compound & symmetry & system & functional & remark & sulfur-33 hyperfine interaction principal value closest to zero [MHz] & intermediate-magnitude principal value of the ³³S hyperfine tensor [MHz] & largest-magnitude principal value of the ³³S hyperfine tensor [MHz] \\
\hline
wurtzite ZnO & P63mc & Na on Zn's site next to S on O's site, charge 0, spin 1/2, about C3v symmetry, nucleus: S with 3 Zn at 2.28 Å and 1 Na at 2.60 Å, part of the defect and with the most spin & HSE & this charge is never the stable one; the isotropic part lacks core polarization & -52.9 & -52.9 & 144 \\